r2SCAN+rVV10//rev-vdW-DF2 run on AlH3/θ-CuAl2(001) (Al-terminated) (remark: the same calculation in rev-vdW-DF2 missed its lab check on binding energies) finished: G_ads (harmonic), 10 Pa, 200 °C = -0.96 eV, G_ads (harmonic), 10 Pa, 300 °C = -0.70 eV, G_ads (harmonic), 10 Pa, 400 °C = -0.45 eV
RPBE//rev-vdW-DF2 run on the reaction SiClCH3* → SiCH3* + Cl* on Ru/Si-terminated CsCl-type RuSi(110) (remark: the top lies below the separated reactants or products) finished: energy barrier for the surface reaction from the adsorbed initial state = 0.57 eV
PBE0-D3(BJ)//ωB97X-D3(BJ) run on AlF3 + SiH3N(CH3)2 → Al(N(CH3)2)F2 + SiH3F (ligand exchange, gas phase) (remark: not checked against measurements) finished: ΔH of reaction at 298 K = 1.4 kJ mol⁻¹
PBEsol (partly with r2SCAN force constants) + T-matrix and Boltzmann transport run on 3C-carborundum (space group F-43m, #216), P replacing Si, 1E20 defects/cc, defect charge +1, free-carrier scattering off (remark: the same calculation in r2SCAN missed its lab check on dopants that give free carriers; the defect's scattering is probably a little low) finished: defect contribution to the mean phonon scattering rate at 2 THz = 0.0043 ns⁻¹, defect contribution to the mean phonon scattering rate at 3 THz = 0.020 ns⁻¹, defect contribution to the mean phonon scattering rate at 4 THz = 0.069 ns⁻¹, defect contribution to the mean phonon scattering rate at 6 THz = 0.70 ns⁻¹, defect contribution to the mean phonon scattering rate at 8 THz = 4.0 ns⁻¹, defect contribution to the mean phonon scattering rate at 12 THz = 5.2 ns⁻¹
transition-state theory on optB88-vdW//r2SCAN+rVV10 run on clean W(110), reaction Hf(NMe2)4 → Hf(NMe2)3* + NMe2* (Hf(NMe2)4 = tetrakis(dimethylamido)hafnium) at a full inhibitor layer of HCOOH (bound by HCOOH → CHO2* + ½ H2; 7.4 per nm²), supercell area 1.48 nm², p_gas = 10 Pa (remark: not checked against measurements; from a constrained structure, not a true saddle; the final products' energy is unknown; the inhibitors move aside, over an unknown barrier; with estimated vibrations) finished: log10(r_net / s⁻¹) per site at 150 °C, competing reactions neglected = -36.5, log10(r_net / s⁻¹) per site at 250 °C, competing reactions neglected = -30.9, log10(r_net / s⁻¹) per site at 350 °C, competing reactions neglected = -27.0
ωB97X-D3(BJ) run on gas-phase reaction MoOF4 + N2H4 → MoO(NH2NH)F3 + HF finished: ΔS‡ (298 K, 1 bar, singlet path, vs. separated reactants) = -178.1 J/(mol K), ZPE correction to the singlet barrier height measured from the isolated reactants = -2.0 kJ mol⁻¹
PBEsol + Boltzmann transport with a constant relaxation time run on intermetallic MgAu2Ga (space group P63/mmc, #194), crystal structure from r2SCAN (remark: the same calculation in r2SCAN missed its lab check on Hall coefficients for a constant mean free path; so anisotropic that a polycrystal's value can lie far from the mean) finished: 295 K ordinary Hall coeff. (low field, B along a, − for electrons, + for holes) = 2.71 ×10⁻¹⁰ m³/C, ordinary weak-field Hall coefficient at 295 K with the field along the c axis (negative for electron-like carriers) = -0.176 ×10⁻¹⁰ m³/C, directional mean of the ordinary Hall coefficient for ωcτ ≪ 1 at 295 K (RH < 0 for electrons) = 1.75 ×10⁻¹⁰ m³/C
RPBE ΔSCF on r2SCAN+rVV10 geometries run on TiN(111) covered by 2/3 ML O + 1/3 ML OH, both on the N sites that continue the bulk lattice, surface Ti atom (bonded to 6 N; 3.6 Å below the surface's top heavy atom; one of 12 alike) (remark: its lab check passed, but had no case like this; an idealized termination) finished: titanium 2p3/2 core-electron binding energy shift (ΔCEBE) from the same level in the substrate = -0.11 eV
HSE06-D3(BJ)//r2SCAN+rVV10 run on GaAs(001)-β2(2×4), clean, neutral Be atom on Ga's site, in-plane supercell area 2.55 nm² (remark: r2SCAN+rVV10 missed its lab check; a carrier lies partly on the slab's underside; its electronic state is in doubt; may include the trapping of the dopant's carrier) finished: segregation energy from the sixth atomic layer to the second atomic layer (a fourfold site) (negative if favourable) = 0.25 eV, segregation energy from the sixth atomic layer to the second atomic layer (a threefold site) (negative if favourable) = -0.16 eV, layer-6-to-layer-4 segregation energy, negative values favour segregation = -0.23 eV
ωB97M-V//r2SCAN+rVV10 run on Si(111) capped by a monolayer of H, one on each topmost Si, etch step (*Si)GeH2Cl → *SiCl + GeH2(g) (GeH2 leaving), 1.15 nm² slab cell (remark: r2SCAN+rVV10 missed its lab check on barriers; the products lie above the transition state; the saddle covers only part of the step) finished: activation energy barrier = 1.75 eV, effective activation energy Ea,eff (largest uphill climb from any state to a later one, desorption included) = 1.76 eV
optB88-vdW//rev-vdW-DF2 run on reaction Ru(Me-amd)(CO)* → Ru(CO)* + Me-amd* on Al-terminated RuAl(100), Me-amd: N,N'-dimethylacetamidinate (remark: this method puts whole depositions too far uphill) finished: ΔrE for separately adsorbed species = 0.00 eV
RPBE//rev-vdW-DF2 run on reaction RuCl2(CO)3(g) + 3/2 O2(g) → Ru(s) + 3 CO2(g) + Cl2(g) (remark: this method missed its lab check, putting depositions too far uphill) finished: electronic reaction energy ΔEr = -5.31 eV, ΔG_rxn (200 °C, each gas at 1 bar) = -5.88 eV, ΔG_rxn (300 °C, each gas at 1 bar) = -6.01 eV, ΔG_rxn (400 °C, each gas at 1 bar) = -6.13 eV
ωB97M-V//r2SCAN+rVV10 run on fluorinated wurtzite ZnO(10-10), with 11.9 F per nm², reaction Zn(OCH3)* + F* + Si(CH3)3(OCH3)(g) → Zn(OCH3)2* + SiF(CH3)3(g) at a top Zn atom (originally bonded to 4 F and 1 O), 1.34 nm² cell (remark: not checked against measurements; the surface is metastable, as it has a lower form) finished: reaction energy of the ligand's uptake = -0.47 eV
LC-ωPBE-D3(BJ)/SMD//B3LYP-D4 run on Si nitride Si-N scission by HF (Si(NHSiH3)(OH)2-NHSiH3 cluster, aqueous phase), 3 additional explicit water molecules, 1 M etchant, associative pathway, not the lowest path found (remark: this method missed its lab check; ωB97M-V's Si-N barriers are far below those from measured etch rates) finished: Δ‡G at 25 °C (greatest increase from the reactants or any preceding local minimum) = 61.2 kJ mol⁻¹
PBE0-D3(BJ)//ωB97X-D3(BJ) run on the gas-phase dissociative ionization e⁻ + IrClBr2 → IrBr2 + Cl⁺ + 2 e⁻ (remark: not checked against measurements) finished: thermochemical threshold Eth(0 K) = 15.61 eV
DFT (r2SCAN) run on amorphous phase of InGaZnO4 (270 K/ps quench), O atom (bonded to 1 Ga and 2 Zn; to 2 Ga and 2 Zn without the defect; 3.25 Å from the defect) at an O vacancy (charge 0; the missing O was bonded to 1 In, 1 Ga and 1 Zn; nearest metals Zn at 1.3 Å, Ga at 2.0 Å, In at 2.4 Å, Ga at 3.2 Å and Ga at 3.5 Å) (remark: not checked against measurements; a learned potential made the glass; with the core hole its sign may differ) finished: initial-state O 1s binding energy relative to the average for oxygen in the defect-free film = -0.22 eV, defect-induced initial-state shift in the O 1s binding energy of the same atom = -0.16 eV
ωB97X-D3(BJ) run on gaseous TeBr2⁻, doublet, anion of: tellurium dibromide finished: r(Te-Br) (center to ligand) = 2.698 angstrom, Br–Te–Br angle = 164 deg
r2SCAN+rVV10 run on β-Si3N4(0001) with 6.0 NH2 and 6.0 NH per nm², band of the antisymmetric N-H stretch of NH2 bonded to Si (one mode per cell) at the reacting site before the step N-MoF5* + N2H4 → N-MoF4(NHNH2)* + HF (earlier: MoF6 binds at N-H and loses F as HF; one surface proton had also moved), 1.5 nm² cell finished: average length of the stretching bonds = 1.012 angstrom, Cartesian IFC between the bonded atoms in the bond direction = 41.8 eV/Å²
ωB97M-V//ωB97X-D3(BJ) run on gas-phase reaction MoO2I2 + HCOOH → MoO2(HCOO)I + HI finished: transmission coefficient κ (Eckart tunneling, highest TS, 100 °C) = 1, transmission coefficient κ (Eckart tunneling, highest TS, 200 °C) = 1, transmission coefficient κ (Eckart tunneling, highest TS, 300 °C) = 1, transmission coefficient κ (Eckart tunneling, highest TS, 400 °C) = 1
DFT (r2SCAN) run on iridium (space group Fm-3m, #225), freestanding (100) thin film (t = 4.04 nm), 21-layer slab finished: relaxed interlayer distance between layers 1 and 2 from the top = 1.818 angstrom, relaxed interlayer distance between layers 2 and 3 from the top = 1.945 angstrom, relaxed interlayer distance between layers 3 and 4 from the top = 1.930 angstrom
DFT (r2SCAN) run on copper (space group Fm-3m, #225), Mo_Cu + N_i defect complex, supercell, N_sites = 108 finished: pair separation r(Mo–N) for the most stable structure identified = 1.84 angstrom
CCSD(T)//ωB97X-D3(BJ) run on removal of one fluorine atom from an isolated SbHF molecule to leave SbH (remark: not checked against measurements) finished: BDE(0 K) = 4.19 eV
r2SCAN+rVV10 run on ferroelectric o-phase (Pca21) Hf0.5Zr0.5O2 (001) layer between two grounded Mo (110) contacts, 8 cation planes thick, ordered alloy, bcc Mo strained to fit the film, abrupt single-domain model, polarization counted from cubic fluorite, with 1/2 O added for each outermost cation at its top interface, at the bottom electrode (remark: this method missed its lab check; includes any change in the interface's bonding) finished: change in electron Schottky barrier height on polarization reversal (P away from minus toward the electrode) = 0.21 eV, switching-induced shift of the electron injection barrier, extrapolated to a thick film (P away from minus toward the electrode) = 0.21 eV, effective screening length λ = 0.017 angstrom
LAK on r2SCAN geometries run on In-Zn-O in the amorphous phase (In:Zn at. ratio 1:3), Zn atom (bonded to 5 O; 3.41 Å from the defect) at an O vacancy holding one H (charge -1; as H on metal; the missing O was bonded to 1 In and 3 Zn; nearest metals Zn at 1.5 Å, Zn at 1.7 Å, Zn at 1.8 Å, Zn at 2.6 Å and Zn at 2.9 Å) (remark: such values missed their lab check; a learned potential made the glass; metals trap two of the electrons, and in HSE06 such forms are almost never as stable as charge +1) finished: C_Q (e²qQ/h) of ⁶⁷Zn = 10.2 MHz